First-principles data

| crystal | case | method | remark | result |
|---|---|---|---|---|
| amorphous SiO$_2$ with 4.1 OH per 100 Å² of surface | ethanethiol adsorbed, 1.45 nm² supercell, gas pressure 10 Pa | transition-state theory on HSE06-D3(BJ)//r²SCAN+rVV10 | not checked against measurements; one patch of a glass that a learned potential made; the slab has a lower form | log10 of the equilibrium fractional coverage by the intact molecule, ignoring reactions (250 °C) -4.0 |
| hydroxylated monoclinic ZrO2(-111), with 4.5 bridging OH per nm² | MoO2Cl2 adsorbed on a full inhibitor layer of ethanol (bound by EtOH + OH* → C2H5O* + H2O; 4.5 per nm²), 1.33 nm² cell, gas at 10 Pa | transition-state theory on ωB97M-V//r²SCAN+rVV10 | not checked against measurements; with estimated vibrations | log10 of the equilibrium fractional coverage by the intact molecule, ignoring reactions (400 °C) 0.0 |
| amorphous Al$_2$O$_3$ with 7.2 OH per 100 Å² of surface | bis(cyclopentadienyl)dihydridomolybdenum adsorbed on a full inhibitor layer of acetylacetone (enol) (bound by Hacac + OH* → C5H7O2* + H2O; 3.6 per nm²), 1.11 nm² supercell, gas pressure 10 Pa | transition-state theory on r²SCAN+rVV10 | not checked against measurements; one patch of a glass that a learned potential made; the slab has a lower form; with estimated vibrations | log10 of the equilibrium fractional coverage by the intact molecule, ignoring reactions (250 °C) -7.8 |
| a-Si$_3$N$_4$ with an areal density of 4.3 per nm² for NH$_2$ and 4.3 per nm² for NH | isopropanol adsorbed, 1.16 nm² supercell, gas pressure 10 Pa | transition-state theory on optB88-vdW//r²SCAN+rVV10 | not checked against measurements; one patch of a glass that a learned potential made; the slab has a lower form | log10 of the equilibrium fractional coverage by the intact molecule, ignoring reactions (250 °C) -4.3 |